When the gas-phase dissociative electron attachment e⁻ + Co(EtCp)H → Co(EtCp) + H⁻ is calculated with r²SCAN-D4//ωB97X-D3(BJ) (remark: not checked against measurements), the thermochemical threshold energy at 0 K is 2.39 eV.

We ran ωB97M-V//ωB97X-D3(BJ) on electron-attachment-induced ligand dissociation of gaseous NiCl$_{2}$(thf) into NiCl$_{2}$⁻ and THF (thf: tetrahydrofuran) (remark: not checked against measurements) and found that its thermochemical threshold energy at 0 K is -1.90 eV.

We ran B2GP-PLYP-D3(BJ)//ωB97X-D3(BJ) on the gas-phase reaction e + CH$_{3}$CCl$_{3}$ → CCl$_{3}$CH$_{2}$⁺ + H + 2e with rearrangement of the fragment ion (parent molecule: 1,1,1-trichloroethane) (remark: this method's mean absolute error is over its lab check's limit) and found that its thermochemical threshold energy at 0 K is 11.88 eV.

When the gas-phase dissociative electron attachment e⁻ + HfPhCl3 → HfCl3⁻ + Ph is calculated with r²SCAN-D4//ωB97X-D3(BJ) (remark: not checked against measurements), the thermochemical threshold energy at 0 K is 2.52 eV.

We ran PBE0-D3(BJ)//ωB97X-D3(BJ) on the gas-phase dissociative electron attachment e⁻ + MoO2(NEt2) → MoO2 + NEt2⁻ (remark: not checked against measurements) and found that its thermochemical threshold energy at 0 K is 3.21 eV.

We ran PBE0-D3(BJ)//ωB97X-D3(BJ) on the formation of the FeBr⁺/Br⁻ ion pair in electron collisions with free FeBr$_{2}$ molecules (remark: not checked against measurements) and found that its thermochemical threshold energy at 0 K is 8.62 eV.

We ran ωB97M-V//ωB97X-D3(BJ) on H⁻ formation from gaseous CF$_{3}$CH$_{2}$ by electron-induced ion-pair dissociation, leaving a rearranged CF$_{3}$CH⁺ fragment (parent molecule: 2,2,2-trifluoroethyl radical) (remark: not checked against measurements) and found that its thermochemical threshold energy at 0 K is 11.53 eV.

When the gas-phase dissociative electron attachment e⁻ + SiPh(OMe) → SiPh + OCH3⁻ is calculated with B2GP-PLYP-D3(BJ)//ωB97X-D3(BJ) (remark: not checked against measurements), the thermochemical threshold energy at 0 K is 3.16 eV.

We ran B2GP-PLYP-D3(BJ)//ωB97X-D3(BJ) on the gas-phase dissociative ionization e⁻ + Mo(CO)(PMe3) → Mo(PMe3)⁺ + CO + 2 e⁻ (remark: not checked against measurements; spin-contaminated) and found that its thermochemical threshold energy at 0 K is 6.76 eV.

We ran r²SCAN-D4//ωB97X-D3(BJ) on the gas-phase dissociative electron attachment e⁻ + MoCp(OMe) → Mo(OMe)⁻ + Cp (remark: not checked against measurements) and found that its thermochemical threshold energy at 0 K is 3.40 eV.

We ran ωB97M-V//ωB97X-D3(BJ) on the gas-phase dissociative electron attachment e⁻ + SiCpH2 → SiCpH + H⁻ (remark: not checked against measurements) and found that its thermochemical threshold energy at 0 K is 1.28 eV.

When the gas-phase dissociative electron attachment e⁻ + HfCl3(Me-amd) → HfCl3 + Me-amd⁻ (Me-amd: N,N'-dimethylacetamidinato) is calculated with PBE0-D3(BJ)//ωB97X-D3(BJ) (remark: not checked against measurements), the thermochemical threshold energy at 0 K is 3.48 eV.